Simulation summary

rev-vdW-DF2 run on N2O* dissociating into NO* and N* on Mo (110) precovered with 1.1 methylbenzene per square nanometre, cell cross-section 1.75 nm^2 (remark: this method missed its lab check on clean surfaces' barriers; the top lies below the separated reactants or products) finished: reverse activation barrier from the separately adsorbed products = 2.58 eV, energy of the transition state relative to the gas-phase reactant = -2.45 eV